Within r2SCAN, with independent particles, ReOs<sub>2</sub>Al<sub>3</sub>Ge<sub>2</sub> (rhenium osmium aluminum germanide) in P4/mmm, tetragonal is found to have a k<sub>film</sub>(193 nm) of 2.88, a film refractive index at 193 nm of 2.81 and a layer thickness d (OD = 3, λ = 193 nm) of 35 nm.